Calculated properties

Calculations on Li3Sc3Ag3Al2Ga [Imm2, no. 44] ((001) biaxial strain, ε = +1%) with DFT-r2SCAN yield a lowest Γ-point phonon frequency excluding acoustic modes (imaginary reported as negative) of 66.58 cm-1.
Calculations on Pd2Cd3 [P-3m1, no. 164] with PET-OMat-S (machine-learned potential) yield a volume per atom of 20.4 Å³ per atom.
Calculations on Hg2Zn3S4Se [Imm2, no. 44] with rMS-RPBEl yield an effective mass of electrons of 0.10 mₑ.
With DFT-r2SCAN, we obtain for LiLaTe2 [R-3m] a harmonic average of the effective mass of holes over crystal directions of 0.708 mₑ.
Calculations on Sr4SSe3 [Pmmm, no. 47] with HSE06+BSE yield a n(589 nm) with excitonic effects of 2.501.
Calculations on V2IrC [R3m, no. 160] (+1% uniaxial strain parallel to [11-20]) with DFT-r2SCAN yield a volume per atom of 11.4 Å³ per atom.
Calculations on V2WRu [Fm-3m, no. 225] (under 3 GPa) with r²SCAN+SOC yield a DOS within ~0.2 eV of E_F of 0.425 states/eV per atom and an average Fermi velocity of 2.804 10⁵ m/s.
Calculations on Na2Au2Ba2Te3Se [P1, no. 1] with DFT-r2SCAN (remark: doubtful) yield an effective mass of electrons of 0.54 mₑ.